Calculated properties

PZT 20/80 (Pb5ZrTi4O15) (Cmm2, No. 35) by r²SCAN => conduction-band density-of-states effective mass 2.5 mₑ, effective density of states at the conduction band edge at 300 K 1e+20 cm⁻³, energy distance from the lowest conduction band to the next 0.33 eV, effective mass of holes 0.59 mₑ, density of states effective mass of holes 1.0 mₑ, 300 K effective density of valence-band states N_V 2.5e+19 cm⁻³
Dy2PmTl3S6 (C2/m, No. 12) by r2SCAN+rVV10 => conduction-band density-of-states effective mass 3.6 mₑ, effective density of states at the conduction band edge at 300 K 1.7e+20 cm⁻³, energy distance from the lowest conduction band to the next 0.00 eV, effective mass of holes 0.36 mₑ, density of states effective mass of holes 0.39 mₑ, 300 K effective density of valence-band states N_V 6.1e+18 cm⁻³
OsAgCsBr6 (P312, No. 149) by r2SCAN+rVV10 => conduction-band density-of-states effective mass 12 mₑ, effective density of states at the conduction band edge at 300 K 1.1e+21 cm⁻³, splitting between the lowest CB and the next like-spin CB 0.06 eV, effective mass of holes 4.2 mₑ, density of states effective mass of holes 5.1 mₑ, 300 K effective density of valence-band states N_V 2.9e+20 cm⁻³
vanadium dioxyfluoride (VO2F) (P2_12_12_1, No. 19) by r²SCAN => conduction-band density-of-states effective mass 13 mₑ, effective density of states at the conduction band edge at 300 K 1.2e+21 cm⁻³, energy distance from the lowest conduction band to the next 0.00 eV, effective mass of holes 2.9 mₑ, density of states effective mass of holes 10 mₑ, 300 K effective density of valence-band states N_V 8.4e+20 cm⁻³
CuCaO2 (P4/mmm, No. 123) by r²SCAN => conduction-band density-of-states effective mass 1.6 mₑ, effective density of states at the conduction band edge at 300 K 5.1e+19 cm⁻³, splitting between the lowest CB and the next like-spin CB 4.29 eV, effective mass of holes 0.46 mₑ, density of states effective mass of holes 4.0 mₑ, 300 K effective density of valence-band states N_V 2e+20 cm⁻³
Cu3PmS3 (R-3, No. 148) by r²SCAN => conduction-band density-of-states effective mass 1.8 mₑ, effective density of states at the conduction band edge at 300 K 6e+19 cm⁻³, energy distance from the lowest conduction band to the next 0.30 eV, effective mass of holes 0.64 mₑ, density of states effective mass of holes 1.2 mₑ, 300 K effective density of valence-band states N_V 3.2e+19 cm⁻³
CdNa2Rb2P2 (R-3m, No. 166) by r2SCAN+rVV10 => conduction-band density-of-states effective mass 0.27 mₑ, effective density of states at the conduction band edge at 300 K 3.6e+18 cm⁻³, energy distance from the lowest conduction band to the next 2.09 eV, effective mass of holes 2.4 mₑ, density of states effective mass of holes 10 mₑ, 300 K effective density of valence-band states N_V 8e+20 cm⁻³
BaYAuTe3 (P21/m) by r2SCAN+rVV10 => conduction-band density-of-states effective mass 0.47 mₑ, effective density of states at the conduction band edge at 300 K 8.2e+18 cm⁻³, energy distance from the lowest conduction band to the next 0.28 eV, effective mass of holes 0.52 mₑ, density of states effective mass of holes 0.81 mₑ, 300 K effective density of valence-band states N_V 1.8e+19 cm⁻³
C12H9ClN2O2Ru (P-1, No. 2) by r2SCAN+rVV10 => conduction-band density-of-states effective mass 8.2 mₑ, effective density of states at the conduction band edge at 300 K 5.9e+20 cm⁻³, energy distance from the lowest conduction band to the next 0.00 eV, effective mass of holes 35 mₑ, density of states effective mass of holes 13 mₑ, 300 K effective density of valence-band states N_V 1.2e+21 cm⁻³
BiPbKSe3 (P2_1/m, No. 11) by r2SCAN+rVV10 => conduction-band density-of-states effective mass 0.44 mₑ, effective density of states at the conduction band edge at 300 K 7.2e+18 cm⁻³, energy distance from the lowest conduction band to the next 0.66 eV, effective mass of holes 1.0 mₑ, density of states effective mass of holes 1.5 mₑ, 300 K effective density of valence-band states N_V 4.4e+19 cm⁻³
Fr2CuCl5 (I4mm) by r2SCAN+rVV10 => conduction-band density-of-states effective mass 9.8 mₑ, effective density of states at the conduction band edge at 300 K 7.7e+20 cm⁻³, energy distance from the lowest conduction band to the next 4.42 eV, effective mass of holes 2.4 mₑ, density of states effective mass of holes 2.5 mₑ, 300 K effective density of valence-band states N_V 9.7e+19 cm⁻³
EuYB2O6 (R-3, No. 148) by r²SCAN => conduction-band density-of-states effective mass 9.3 mₑ, effective density of states at the conduction band edge at 300 K 7.2e+20 cm⁻³, splitting between the lowest CB and the next like-spin CB 4.80 eV, spin splitting between the conduction band edges 3.89 eV, effective mass of holes 2.1 mₑ, density of states effective mass of holes 1.5 mₑ